{"formula": "K3NaV2Cl9", "sg": "C2/m", "xc": "r2SCAN+U+rVV10", "K 3p electron count per atom (filled states)": 6.0, "normalized first moment of the occupied K 3p projected density of states about the VBM [eV]": -13.39, "V 3d electron count per atom (filled states)": 3.5, "normalized first moment of the occupied V 3d projected density of states about the VBM [eV]": -1.97, "Cl 3p electron count per atom (filled states)": 5.6, "normalized first moment of the occupied Cl 3p projected density of states about the VBM [eV]": -3.26}
{"formula": "SrLaIr₄", "sg": "F4̄3m", "xc": "r2SCAN meta-GGA", "V_zz(Sr) [×10²¹ V/m²]": 0.00, "V_zz(La) [×10²¹ V/m²]": 0.00}